DFT results

According to ωB97M-V//PBE0-D3(BJ), the gas-phase reaction [IrCl(PF3)2]2 → 2 IrCl(PF3)2 (remark: not checked against measurements) has an enthalpy change of dissociation at 298 K of 238.9 kJ mol⁻¹, a Gibbs free energy change of the reaction at 298 K and 1 bar of 179 kJ mol⁻¹, a Gibbs free energy change of the reaction at 500 K and 1 bar of 137 kJ mol⁻¹ and a Gibbs free energy change of the reaction at 700 K and 1 bar of 95 kJ mol⁻¹.
According to ωB97M-V//PBE0-D3(BJ), the gas-phase reaction [IrCl(cod)]2 → 2 IrCl(cod) (cod: 1,5-cyclooctadiene) (remark: not checked against measurements) has an enthalpy change of dissociation at 298 K of 264.0 kJ mol⁻¹ and a Gibbs free energy change of the reaction at 700 K and 1 bar of 105 kJ mol⁻¹.